First-principles data

[r2SCAN+rVV10] ordered Hg₀.₂Cd₀.₈S (R3m), at 300 K: κL along a = 2.4 W/mK, lattice contribution to the b-axis thermal conductivity = 2.4 W/mK, κph ∥ c = 0.88 W/mK
[r²SCAN] AgIrTeO6 (P-31c), at 600 K: κL = 2.8 W/mK, isotopically pure lattice thermal conductivity = 2.8 W/mK, κL at 100 nm grain size = 2.3 W/mK, thermal diffusivity of the lattice = 0.95 mm²/s, constant-volume volumetric heat capacity ρc_v = 2.99 MJ/(m³ K), heat-capacity-weighted relative anharmonic linewidth (% of phonon frequency) = 4.3
[r²SCAN] ordered Mg₀.₅Hg₀.₅O (C2/c), at 600 K: κL along a = 6.7 W/mK, lattice contribution to the b-axis thermal conductivity = 4.7 W/mK, κph ∥ c = 5.9 W/mK
[r²SCAN] BiGaCr₂S₆ (P2₁/m), at 600 K: κL along a = 1.2 W/mK, lattice contribution to the b-axis thermal conductivity = 6.5 W/mK, κph ∥ c = 1.5 W/mK
[r²SCAN] CsGdP₄O₁₂ (P2₁/c), at 300 K: κL along a = 1.0 W/mK, lattice contribution to the b-axis thermal conductivity = 1.3 W/mK, κph ∥ c = 1.5 W/mK
[r²SCAN] SrCa₅O₆ (C2/m), at 300 K: κL along a = 9.2 W/mK, lattice contribution to the b-axis thermal conductivity = 8.2 W/mK, κph ∥ c = 9.5 W/mK
[r²SCAN] SrSc₂Si₃O₁₀ (P2₁/m), at 600 K: κL = 3.0 W/mK, isotopically pure lattice thermal conductivity = 3.0 W/mK, κL at 100 nm grain size = 2.6 W/mK, thermal diffusivity of the lattice = 0.99 mm²/s, constant-volume volumetric heat capacity ρc_v = 3.02 MJ/(m³ K), heat-capacity-weighted relative anharmonic linewidth (% of phonon frequency) = 3.2
[r2SCAN+rVV10] In₂Te₂S (Imm2), at 300 K: κL along a = 4.5 W/mK, lattice contribution to the b-axis thermal conductivity = 2.6 W/mK, κph ∥ c = 1.7 W/mK
[r²SCAN] LiMoRuGa (F-43m), at 300 K (remark: metallic, and in good metals electrons carry most of the heat; the lattice part leaves out scattering by electrons, so may be too high): κL = 24 W/mK, isotopically pure lattice thermal conductivity = 27 W/mK, κL at 100 nm grain size = 15 W/mK, thermal diffusivity of the lattice = 8.9 mm²/s, constant-volume volumetric heat capacity ρc_v = 2.68 MJ/(m³ K), heat-capacity-weighted relative anharmonic linewidth (% of phonon frequency) = 0.38
[r2SCAN+rVV10] Ga₂CrS₄ (P1̄), at 300 K: κL along a = 14 W/mK, lattice contribution to the b-axis thermal conductivity = 12 W/mK, κph ∥ c = 2.0 W/mK
[r²SCAN] Hf(AsO₄)F (C2/m), at 600 K: κL along a = 2.7 W/mK, lattice contribution to the b-axis thermal conductivity = 2.4 W/mK, κph ∥ c = 2.4 W/mK
[r2SCAN+U] CoFeO(PO₄) (Pnma), at 300 K: κL = 3.5 W/mK, isotopically pure lattice thermal conductivity = 3.6 W/mK, κL at 100 nm grain size = 2.7 W/mK, thermal diffusivity of the lattice = 1.4 mm²/s, constant-volume volumetric heat capacity ρc_v = 2.62 MJ/(m³ K), heat-capacity-weighted relative anharmonic linewidth (% of phonon frequency) = 2.5
[r²SCAN] NaNbSe2 (P63/mmc), at 600 K: κL = 4.5 W/mK, isotopically pure lattice thermal conductivity = 4.5 W/mK, κL at 100 nm grain size = 3.4 W/mK, thermal diffusivity of the lattice = 2.2 mm²/s, constant-volume volumetric heat capacity ρc_v = 1.99 MJ/(m³ K), heat-capacity-weighted relative anharmonic linewidth (% of phonon frequency) = 2.1
[r2SCAN+U] FeCrIrO6 (P-31c), at 300 K: κL = 5.8 W/mK, isotopically pure lattice thermal conductivity = 5.8 W/mK, κL at 100 nm grain size = 4.2 W/mK, thermal diffusivity of the lattice = 1.9 mm²/s, constant-volume volumetric heat capacity ρc_v = 3.02 MJ/(m³ K), heat-capacity-weighted relative anharmonic linewidth (% of phonon frequency) = 1.8
[r²SCAN] Ca₂NAt (R3̄m), at 300 K: κL along a = 3.9 W/mK, lattice contribution to the b-axis thermal conductivity = 3.9 W/mK, κph ∥ c = 2.4 W/mK
[r²SCAN] SrGa₂(P₂O₇)₂ (P1̄), at 300 K: κL = 3.2 W/mK, isotopically pure lattice thermal conductivity = 3.2 W/mK, κL at 100 nm grain size = 2.6 W/mK, thermal diffusivity of the lattice = 1.4 mm²/s, constant-volume volumetric heat capacity ρc_v = 2.25 MJ/(m³ K), heat-capacity-weighted relative anharmonic linewidth (% of phonon frequency) = 2.0
[r²SCAN] Mg₂Sn₃O₈ (C2/m), at 300 K: κL = 13 W/mK, isotopically pure lattice thermal conductivity = 13 W/mK, κL at 100 nm grain size = 6.7 W/mK, thermal diffusivity of the lattice = 5.1 mm²/s, constant-volume volumetric heat capacity ρc_v = 2.50 MJ/(m³ K), heat-capacity-weighted relative anharmonic linewidth (% of phonon frequency) = 1.6
[r²SCAN] SrMnPF (P4/nmm), at 600 K: κL = 3.9 W/mK, isotopically pure lattice thermal conductivity = 3.9 W/mK, κL at 100 nm grain size = 2.9 W/mK, thermal diffusivity of the lattice = 1.8 mm²/s, constant-volume volumetric heat capacity ρc_v = 2.21 MJ/(m³ K), heat-capacity-weighted relative anharmonic linewidth (% of phonon frequency) = 2.7
[r²SCAN] BaLaGaO4 (P212121), at 300 K: κL along a = 2.0 W/mK, lattice contribution to the b-axis thermal conductivity = 2.0 W/mK, κph ∥ c = 2.1 W/mK
[r2SCAN+rVV10] ordered AgInTe₀.₅Se₁.₅ (C2), at 300 K: κL along a = 0.70 W/mK, lattice contribution to the b-axis thermal conductivity = 0.61 W/mK, κph ∥ c = 0.73 W/mK
[r²SCAN] Gd₄Hf₃O₁₂ (P1̄), at 600 K: κL along a = 3.5 W/mK, lattice contribution to the b-axis thermal conductivity = 3.9 W/mK, κph ∥ c = 3.0 W/mK
[r²SCAN] YP5 (P21/m), at 300 K: κL along a = 7.2 W/mK, lattice contribution to the b-axis thermal conductivity = 11 W/mK, κph ∥ c = 10 W/mK
[r2SCAN+rVV10] InSnSe (P3̄m1), at 600 K (remark: metallic, and in good metals electrons carry most of the heat; the lattice part leaves out scattering by electrons, so may be too high): κL = 1.8 W/mK, isotopically pure lattice thermal conductivity = 1.8 W/mK, κL at 100 nm grain size = 1.4 W/mK, thermal diffusivity of the lattice = 1.4 mm²/s, constant-volume volumetric heat capacity ρc_v = 1.30 MJ/(m³ K), heat-capacity-weighted relative anharmonic linewidth (% of phonon frequency) = 4.0
[r2SCAN+rVV10] MgInGaSe₄ (I4̄), at 600 K: κL = 2.4 W/mK, isotopically pure lattice thermal conductivity = 2.4 W/mK, κL at 100 nm grain size = 1.6 W/mK, thermal diffusivity of the lattice = 1.6 mm²/s, constant-volume volumetric heat capacity ρc_v = 1.51 MJ/(m³ K), heat-capacity-weighted relative anharmonic linewidth (% of phonon frequency) = 2.5
[r²SCAN] ordered Sr₀.₅Ca₀.₅FeAsF (P4mm), at 300 K: κL along a = 6.5 W/mK, lattice contribution to the b-axis thermal conductivity = 6.5 W/mK, κph ∥ c = 3.8 W/mK
[r2SCAN+U] Sc₃MoO₆ (R3̄), at 300 K: κL along a = 12 W/mK, lattice contribution to the b-axis thermal conductivity = 12 W/mK, κph ∥ c = 13 W/mK
[r2SCAN+rVV10] Ba₂HOAt (C2/m), at 300 K: κL = 1.4 W/mK, isotopically pure lattice thermal conductivity = 1.4 W/mK, κL at 100 nm grain size = 1.1 W/mK, thermal diffusivity of the lattice = 1.2 mm²/s, constant-volume volumetric heat capacity ρc_v = 1.19 MJ/(m³ K), heat-capacity-weighted relative anharmonic linewidth (% of phonon frequency) = 2.5
[r²SCAN] wurtzite AlP, at 600 K: κL along a = 40 W/mK, lattice contribution to the b-axis thermal conductivity = 40 W/mK, κph ∥ c = 38 W/mK
[r2SCAN+U] BaFe(SeO₄)₂ (P1̄), at 300 K: κL along a = 2.2 W/mK, lattice contribution to the b-axis thermal conductivity = 2.3 W/mK, κph ∥ c = 1.6 W/mK
[r2SCAN+rVV10] AgInSiSe₄ (I4̄), at 600 K: κL = 0.96 W/mK, isotopically pure lattice thermal conductivity = 0.97 W/mK, κL at 100 nm grain size = 0.71 W/mK, thermal diffusivity of the lattice = 0.60 mm²/s, constant-volume volumetric heat capacity ρc_v = 1.60 MJ/(m³ K), heat-capacity-weighted relative anharmonic linewidth (% of phonon frequency) = 5.2
[r2SCAN+U] FeRhF₆ (R3̄), at 300 K: κL along a = 12 W/mK, lattice contribution to the b-axis thermal conductivity = 12 W/mK, κph ∥ c = 17 W/mK
[r²SCAN] HfZr₂Ni₄Sb₄ (I4̄2m), at 300 K: κL along a = 7.8 W/mK, lattice contribution to the b-axis thermal conductivity = 7.8 W/mK, κph ∥ c = 8.0 W/mK